According to r2SCAN, Sb_Te (4-fold site) in Ca2NiTe4O10Cl2 (P-1, No. 2) (1 in 8) (remark: doubtful: the cell isn't fully relaxed) has a cell spin magnetic moment of 3 Bohr magnetons and a max. atomic spin moment ms of 1.625 Bohr magnetons.
At the optPBE-vdW level, neutral Cu_i in CsFeMo2O8 (P-3, No. 147) (36-atom cell) (remark: not the ground state) shows a cell spin magnetic moment of 14 Bohr magnetons and a max. atomic spin moment ms of 3.869 Bohr magnetons.
At the Hartree-Fock level, Na substituting for Rb in RbUO3 (Pm-3m) (1 in 8) shows a cell spin magnetic moment of 8 Bohr magnetons and a max. atomic spin moment ms of 0.904 Bohr magnetons.
At the HSE06 level, neutral Vac_O (3-fold site) in Li2NiCuO4 (P2/m, No. 10) (32-atom cell) (remark: doubtful) shows a cell spin magnetic moment of 2 Bohr magnetons.